{"formula": "trigonal In2 Te1", "sg": "P-3m1", "case": "spin-orbit: if heavy", "xc": "Eliashberg theory (on r²SCAN's linear response, with PBEsol's spin-orbit correction)", "coherence length ξ of the defect-free superconductor from r2SCAN, with any correction for spin-orbit interaction [nm]": 819, "λep⟨(ħω)²⟩ in r²SCAN, including any correction for spin–orbit coupling [meV²]": 41}
{"formula": "orthorhombic B2 Ir3", "sg": "Fdd2", "xc": "Eliashberg theory (on r²SCAN's linear response, with PBEsol's spin-orbit correction)", "coherence length ξ of the defect-free superconductor from r2SCAN, with any correction for spin-orbit interaction [nm]": 125, "λep⟨(ħω)²⟩ in r²SCAN, including any correction for spin–orbit coupling [meV²]": 434, "Allen-Dynes logarithmic average frequency ωln (r2SCAN, any SOC correction included) [meV]": 16.9}
{"formula": "trigonal Sb1 Se7 Sn4", "sg": "P-3m1", "case": "spin-orbit: if heavy", "xc": "Eliashberg theory (on r²SCAN's linear response, with PBEsol's spin-orbit correction)", "coherence length ξ of the defect-free superconductor from r2SCAN, with any correction for spin-orbit interaction [nm]": 14, "superconducting gap variation across the Fermi surface (r2SCAN, SOC-corrected where applicable) [%]": 50, "λep⟨(ħω)²⟩ in r²SCAN, including any correction for spin–orbit coupling [meV²]": 127}